{"formula": "cubic Ni2Ta3Si", "sg": "Fd-3m, No. 227", "case": "neutral tantalum vacancy, 24-atom cell, chemical potentials of the pure elements", "xc": "r2SCAN", "remark": "doubtful: it includes the strain energy of another functional's geometry", "formation enthalpy [eV]": 2.43}
{"formula": "rhombohedral NbTiCN", "sg": "R3m, No. 160", "case": "neutral antisite titanium on the niobium sublattice, 28-atom cell, chemical potentials of the pure elements", "xc": "MACE-MPA-0 (machine-learned potential)", "formation enthalpy [eV]": -1.25}
{"formula": "fcc Li", "case": "neutral boron in an interstitial position, 36-atom cell, chemical potentials of the pure elements", "xc": "PBEsol", "formation enthalpy [eV]": 1.84}
{"formula": "trigonal AlIn3PAs3", "sg": "P3m1, No. 156", "case": "neutral antisite aluminum on the phosphorus sublattice, 32-atom cell, chemical potentials of the pure elements", "xc": "PBEsol", "remark": "doubtful", "formation enthalpy [eV]": 2.68}
{"formula": "Na5ReO6", "sg": "C2/m", "case": "neutral Na vacancy (site 3 of 3), 36-atom cell, from the pure elements", "xc": "PBEsol", "remark": "doubtful: it includes the strain energy of another functional's geometry", "formation enthalpy [eV]": 3.73}
{"formula": "monoclinic Ga4CaO7", "sg": "C2/c, No. 15", "case": "neutral gallium vacancy (site 1 of 2), 24-atom cell, chemical potentials of the pure elements", "xc": "PBE", "remark": "doubtful", "formation enthalpy [eV]": 9.41}
{"formula": "tetragonal Co2NiS4", "sg": "I41/amd, No. 141", "case": "neutral antisite sulfur on the nickel sublattice, 28-atom cell, chemical potentials of the pure elements", "xc": "LDA", "remark": "doubtful: it includes the strain energy of another functional's geometry", "formation enthalpy [eV]": 2.87}
{"formula": "rhombohedral SnCdAs2", "sg": "R-3m, No. 166", "case": "neutral antisite arsenic on the tin sublattice, 28-atom cell, chemical potentials of the pure elements", "xc": "SevenNet-l3i5 (machine-learned potential)", "formation enthalpy [eV]": 0.18}